r2SCAN run on tetragonal Hf2Au3Cu in P4mm, #99, (110) surface plane, 4.9 Å thick film finished: surface energy = 1.2 J/m2
r²SCAN+SOC run on tetragonal HfPt7 in I4/mmm, #139, (100) surface plane, 5.9 Å thick film (remark: doubtful: it includes the strain energy of another functional's geometry) finished: surface energy = 2.2 J/m2
rSCAN run on orthorhombic Sr3SSe2 in Immm, #71, (010) surface plane, 12.3 Å thick film (remark: doubtful: it includes the strain energy of another functional's geometry) finished: surface energy = 0.4 J/m2
LDA run on monoclinic K2SnBr4 in C2/m, #12, (001) surface plane, 15.7 Å thick film (remark: doubtful: it includes the strain energy of another functional's geometry) finished: surface energy = 0.2 J/m2
HSE06 run on tetragonal RbSrCl2Br in P4/mbm, #127, (100) surface plane, 7.6 Å thick film finished: surface energy = 0.2 J/m2
LDA run on monoclinic GaAl2PSb2 in Cm, #8, (010) surface plane, 4.2 Å thick film (remark: doubtful: it includes the strain energy of another functional's geometry) finished: surface energy = 0.7 J/m2
HSE06 run on tetragonal TaPd5Zn4 in P4/mmm, #123, (110) surface plane, 4.0 Å thick film (remark: doubtful: it includes the strain energy of another functional's geometry) finished: surface energy = 1.6 J/m2
PBEsol run on orthorhombic Nb in Cccm, #66, (001) surface plane, 4.8 Å thick film finished: surface energy = 2.2 J/m2 [experiment: Nb (Im-3m): mean surface energy 2.1 J/m² (high temperature, near melting point)]
HSE06 run on rhombohedral La4Zn3Ga in R-3m, #166, (11-20) surface plane, 13.1 Å thick film (remark: doubtful: it includes the strain energy of another functional's geometry) finished: surface energy = 0.8 J/m2
MACE-MPA-0 (machine-learned potential) run on tetragonal PdNi4Cu4 in I4/mmm, #139, (001) surface plane, 3.5 Å thick film finished: surface energy = 1.7 J/m2
optPBE-vdW run on tetragonal Rb4OBr2 in I4/mmm, #139, (001) surface plane, 8.5 Å thick film finished: surface energy = 0.1 J/m2
r2SCAN run on orthorhombic SrMgZn2F8 in Cmmm, #65, (010) surface plane, 3.5 Å thick film finished: surface energy = 0.7 J/m2
LDA run on orthorhombic Sb2Te3 in Fdd2, #43, (110) surface plane, 9.5 Å thick film finished: surface energy = 0.3 J/m2
PBEsol run on tetragonal VSnO4 in I41md, #109, (110) surface plane, 4.6 Å thick film finished: surface energy = 0.7 J/m2
HISS+SOC run on rhombohedral CsBr3 in R-3m, #166, (11-20) surface plane, 6.4 Å thick film (remark: doubtful: it includes the strain energy of another functional's geometry) finished: surface energy = 0.0 J/m2
PBEsol run on tetragonal MoNi2Zn in P4/mmm, #123, (110) surface plane, 7.4 Å thick film finished: surface energy = 2.5 J/m2
PET-OMat-S (machine-learned potential) run on monoclinic In2V2O7 in C2/m, #12, (110) surface plane, 5.1 Å thick film finished: surface energy = 0.8 J/m2
MS1 run on rhombohedral Pd in R-3m, #166, (0001) surface plane, 4.5 Å thick film finished: surface energy = 1.4 J/m2 [experiment: Pd (fcc, Fm-3m): mean surface energy 2.1 J/m²]
r²SCAN+SOC run on orthorhombic HfB in Cmcm, #63, (100) surface plane, 10.5 Å thick film (remark: doubtful: it includes the strain energy of another functional's geometry) finished: surface energy = 3.0 J/m2
r2SCAN run on monoclinic Mn2Fe3Co2 in C2/m, #12, (110) surface plane, 11.4 Å thick film finished: surface energy = 2.4 J/m2
r2SCAN run on tetragonal AgCu5 in P4/mmm, #123, (110) surface plane, 3.7 Å thick film finished: surface energy = 1.5 J/m2
vdW-DF-cx run on cubic PdNiZnIn in F-43m, #216, (110) surface plane, 10.9 Å thick film (remark: doubtful: it includes the strain energy of another functional's geometry) finished: surface energy = 1.4 J/m2
HSE06 run on TaRuRhGe in I-4m2, (100) surface, 6.0 Å film (remark: doubtful: it includes the strain energy of another functional's geometry) finished: surface energy = 2.7 J/m2
HSEsol run on WPd12 in Im-3, (001) surface, 3.7 Å film (remark: doubtful: it includes the strain energy of another functional's geometry) finished: surface energy = 1.9 J/m2